r²SCAN+rVV10 run on calcium scandate (Pnma) finished: calculated energy gap = 4.01 eV
DFT-r2SCAN run on BHf3 (Cmcm) finished: cell volume per atom = 17.9 Å3/atom
DFT-r2SCAN run on Co6Cu11Ni4Pd3 (I4/mmm) finished: cell volume per atom = 11.6 Å3/atom
DFT-r2SCAN run on GeO3Zn2 (P4/nmm) finished: cell volume per atom = 12.3 Å3/atom
r²SCAN+U run on V4Mo2O13 (P1) finished: ρ = 4.25 g cm⁻³, energy relative to competing phases = 101 meV per atom
the RPA on formation and cohesion (on r²SCAN's orbitals) run on As2CaO6 (P-31m) (remark: from grey As) finished: formation energy in the random phase approximation = -2.06 eV/atom
DFT-HSE06 run on NiScRhO5 (P21/c) finished: cell volume per atom = 10.8 Å3/atom
r²SCAN+rVV10 run on Pt3S2 (I213) finished: total magnetic moment per atom = 0.00 μ_B/atom
DFT-r2SCAN run on tetragonal calcium chloride finished: total magnetic moment per atom = 0.00 μ_B/atom
r²SCAN+rVV10 run on B2F3O3Sb (P21) finished: total magnetic moment per atom = 0.00 μ_B/atom
PBEsol+DMFT at 600 K with U = 7 eV, paramagnetic run on bixbyite titanium sesquioxide (Ia-3), u: 7.0, double counting: following, bands: pbesol, kelvin: 600 finished: gap in the paramagnetic DMFT spectral function = 1.0 eV, largest long-time local moment (z component, paramagnetic DMFT) = 0.96 Bohr magnetons, maximum instantaneous local moment along a single axis (DMFT) = 1.31 Bohr magnetons; vs measured: Ti2O3 (α, R-3c): band gap 0.1 eV (approximate value)
DFT-r2SCAN run on (112)-oriented GeHf2Ni9 surface (P4/mmm), nonmagnetic calculation finished: surface energy = 2.33 J/m^2
DFT-r2SCAN run on In2Ti5W3 (Pmmm) finished: E_form = -0.17 eV/atom
r²SCAN+rVV10 run on MgSb2Sn2 (R-3m) finished: E_form = -0.13 eV/atom
r²SCAN+rVV10 run on P4PtSi2 (P2/m) finished: cell volume per atom = 18.9 Å3/atom
DFT-r2SCAN run on Be7C2N2 (I4/mmm) finished: cell volume per atom = 7.7 Å3/atom